HfFeZn2 (P3m1) was studied in DFT-r2SCAN (remark: the magnetic order is undecided), where its maximum on-site magnetic moment equals 2.51 μB, its saturation magnetization equals 0.28 T, its absolute spin polarisation at the Fermi level equals 13 % and its energy advantage of parallel spin alignment over the best alternative arrangement equals 0.0 meV per magnetic atom.